Calculations on CaMn2Ga9 (#191) with r2SCAN yield a states at the Fermi level per eV per atom of its element (Ca 3d) of 0.13, a states at the Fermi level per eV per atom of its element (Mn 3d) of 0.85, a states at the Fermi level per eV per atom of its element (Ga 4s) of 0.028 and a states at the Fermi level per eV per atom of its element (Ga 4p) of 0.23.

Calculations on Y3Au3Ga8 (#12) with r2SCAN yield a mean Bader charge (Y) of 1.69 e, a mean Bader charge (Au) of -1.34 e and a mean Bader charge (Ga) of -0.13 e.